Computed values

At the r2SCAN level, Ta3MoB2 [Amm2] shows a net magnetic moment μ of 0.00 μB/atom.

According to PBE0, Ba4Mg3(CO3)6(C2O4) [P-1] has a net magnetic moment μ of 0.00 μB/atom.